Ni2P2O7 (space group C2/m), (110) surface, 5.0 Å film by PBEsol (remark: not the ground state) → electron affinity 6.06 eV
CaBiO$_3$(010) slab (space group P2$_1$/c, monoclinic), 9.0 Å thin film by PBEsol → electron affinity 4.67 eV
AlBNP(11-20) slab (space group P3m1, trigonal), 7.9 Å thin film by LDA → electron affinity 3.62 eV
CsCaBr3 (space group Cmcm), (100) surface, 8.6 Å film by vdW-DF3-opt1 → electron affinity 2.60 eV
PbZrF$_6$, thin (110)-oriented layer, ca. 9 Å thick, outermost fluorine exchanged for bromine by HSE03 → electron affinity 3.40 eV
LiHTe(110) slab (space group Pmc2$_1$, orthorhombic), 7.4 Å thin film by PBEsol → electron affinity 2.48 eV
CsCNSe(100) slab (space group Pnma, orthorhombic), 8.1 Å thin film by HSEsol → electron affinity 1.33 eV
Hg$_2$Zn$_3$Se$_2$Te$_3$(11-20) slab (space group R3m, rhombohedral), 4.3 Å thin film by r2SCAN → electron affinity 3.62 eV
Cd5ZnTe6 (space group P31m), (10-10) surface, 20.4 Å film by r²SCAN+rVV10 → electron affinity 3.91 eV
Rb$_3$TaSe$_2$Po$_2$(110) slab (space group Fmm2, orthorhombic), 8.5 Å thin film by r2SCAN → electron affinity 2.95 eV
Sn$_3$Se$_3$S, two-dimensional structure by WC → electron affinity 4.68 eV
Ba$_2$Cu$_2$HfS$_5$(010) slab (space group C2/m, monoclinic), 7.8 Å thin film by PBEsol → electron affinity 2.93 eV
NaBaHgBi(110) slab (space group F-43m, cubic), 14.1 Å thin film by HISS+SOC → electron affinity 2.90 eV
InNiO$_3$(001) slab (space group Pnma, orthorhombic), 5.1 Å thin film by r2SCAN → electron affinity 5.92 eV
Sr2SnO4 (space group Cmce), (110) surface, 5.2 Å film by PBEsol → electron affinity 2.27 eV
Sn$_4$Ge$_4$Se$_5$Te$_3$ (space group Pm, monoclinic), two-dimensional structure, 1L by MS1 (remark: doubtful) → electron affinity 3.56 eV
SrS3 (space group Aea2), (010) surface, 4.0 Å film by HSE06 → electron affinity 2.66 eV
Te$_2$O$_3$F$_2$ (space group P-1, triclinic), two-dimensional structure, 1L by rVV10 → electron affinity 4.32 eV
LaAgInGa (space group F-43m), (110) surface, 5.0 Å film by r2SCAN → electron affinity 3.32 eV
RhBr3 (space group C2/m), sheet, 3 layers by r²SCAN+D3(BJ) → electron affinity 4.78 eV
SrO$_2$(100) slab (space group Immm, orthorhombic), 14.7 Å thin film by HISS → electron affinity 0.73 eV
BiGaSe$_3$(010) slab (space group P2$_1$/m, monoclinic), 3.9 Å thin film by r2SCAN → electron affinity 3.60 eV
KTlCl$_2$(110) slab (space group Fm-3m, cubic), 8.0 Å thin film by PBEsol → electron affinity 2.40 eV
InAl$_2$P$_2$As(100) slab (space group I-4m2, tetragonal), 6.0 Å thin film by BEEF-vdW → electron affinity 5.02 eV
Rb2PdI6 (rubidium hexaiodopalladate) (space group I4/m), (101) slab, t_film = 12.7 Å by LDA → electron affinity 5.41 eV
GaBNP, two-dimensional structure by optPBE-vdW → electron affinity 3.99 eV
chalcopyrite ZnSnN$_2$(110) slab (space group I-42d, tetragonal), 5.0 Å thin film by PBEsol → electron affinity 4.80 eV
Ga5PAs4 (space group Imm2), (100) surface, 7.9 Å film by HSE06@PBE → electron affinity 3.71 eV
K$_2$NaI$_3$(100) slab (space group Immm, orthorhombic), 7.2 Å thin film by r2SCAN → electron affinity 1.68 eV
La$_2$OSe$_2$(110) slab (space group Cmc2$_1$, orthorhombic), 4.0 Å thin film by HISS → electron affinity 2.34 eV
CaCu$_2$O$_3$(100) slab (space group Pmmn, orthorhombic), 4.1 Å thin film by SG4 → electron affinity 4.33 eV
NaLiZnTe$_2$(11-20) slab (space group P3m1, trigonal), 13.3 Å thin film by MS-B86bl → electron affinity 2.97 eV